Calculated properties

Compound  Case  Theory  Remark  Net Rh growth per cycle (100 °C) [atoms/nm²]  Net Rh growth per cycle (200 °C) [atoms/nm²]
thermal ALD of Rh on Rh(111) from Rh(acac)(CO)2, then H2O2  doses: 10 Pa for 2 s then 100 Pa for 10 s, with 5 s purges, acac: acetylacetonate  a mean-field microkinetic model on RPBE//rev-vdW-DF2 (worse than guessing on published processes)  this model missed its lab check; the model has no sink for the precursor's carbon, so any that stays limits growth; saturation is unsure, as dense layers rebuild the surface; no growth of Rh, with solid C favoured; that may be false, as this functional puts deposition too far uphill  0.00  0.12